DFT results

With r2SCAN+rVV10, we obtain for the reaction [C4H9S]* + MoOCl4 → Cl* + [C4H9S]MoOCl3* at a full inhibitor layer of butanethiol (bound by BuSH → C4H9S* + ½ H2; 6.1 per nm²) on clean (110) surface of tungsten (surface cell area 1.48 nm²) (remark: not checked against measurements; from a constrained structure, not a true saddle; the top may be a constrained point on the way into the layer) a ΔE‡ relative to the separated reactants of 1.01 eV.